| Formula | Space group | Theory | Result |
|---|---|---|---|
| KHg2PdF8 | P-1 | r2SCAN meta-GGA | field gradient Vzz (Hg) -37.7 ×10²¹ V/m²; field gradient's asymmetry (Hg) 0.45 |
| SrCrF6 | R-3 | r²SCAN+U | field gradient Vzz (Sr) -0.01 ×10²¹ V/m²; field gradient's asymmetry (Sr) 0.00; quadrupole coupling size (Sr) 0.075 MHz; highest NQR line (Sr) 0.013 MHz |
| CaNi4Ir | Cmmm | r2SCAN meta-GGA | field gradient Vzz (Ir) -18.1 ×10²¹ V/m²; field gradient's asymmetry (Ir) 0.58 |
| Ho4IrIn | F-43m | r2SCAN meta-GGA | field gradient Vzz (Ir) 28.7 ×10²¹ V/m²; field gradient's asymmetry (Ir) 0.00; quadrupole coupling size (Ir) 566 MHz; highest NQR line (Ir) 283 MHz |